First-principles data

formula, system, method, remark, enthalpy of mixing from the two-dimensional end members ZrCl₂ and ZrF₂ of the same structure type [meV atom⁻¹]
Zr₃Cl₂F₄, 2D form, PBEsol, doubtful: the cell and its end members may not have kept one structure, -6.228
Zr₃ClF₅, 2D form, PBEsol, doubtful: the cell and its end members may not have kept one structure, -3.034